[r2SCAN ΔSCF] low-density amorphous InGaZnO4 (4.75 g/cm³), In atom (with a share of the trapped electrons; neighbours O at 2.07, 2.30 and 2.31 Å; nearest metal In at 2.80 Å; 1.41 Å from the defect) at an O vacancy holding one H (charge -1; as H on metal; the missing O was bonded to 2 In and 1 Zn; nearest metals In at 1.4 Å, In at 2.4 Å, Zn at 2.6 Å, Ga at 3.1 Å and In at 3.7 Å) (remark: not checked against measurements; a learned potential made the glass; metals trap two of the electrons, and in HSE06 such forms are almost never as stable as charge +1; without the cell's charged background, about 0.2 eV higher per unit of positive charge): core-level In 3d binding-energy shift (relative to its element's mean in the defect-free film) = -0.46 eV